First-principles data

Calculations on Si-terminated hexagonal MoSi2(10-11) with subsurface interstitial F (1.4 F atoms/nm², most stable site up to 2.15 Å deep) with rev-vdW-DF2 yield a lowest of the three vibrational frequencies of F (host atoms fixed) of 206 1/cm, a middle of the three vibrational frequencies of F (host atoms fixed) of 307 1/cm and a highest of the three vibrational frequencies of F (host atoms fixed) of 456 1/cm.
With rev-vdW-DF2, we obtain for subsurface interstitial F under the Si-terminated C49-TiSi2(021) surface (axes a < c < b, the most weakly bound atom of an adsorbed layer of 9.8 F atoms/nm² (8 per cell), with the others left on the surface, most stable site up to 2.37 Å deep) (remark: the real surface would probably be partly covered by its own adatoms; a host atom moved far off its site; metastable, as a structure with a displaced host atom lies lower) a lowest of the three vibrational frequencies of F (host atoms fixed) of 221 1/cm, a middle of the three vibrational frequencies of F (host atoms fixed) of 280 1/cm and a highest of the three vibrational frequencies of F (host atoms fixed) of 357 1/cm.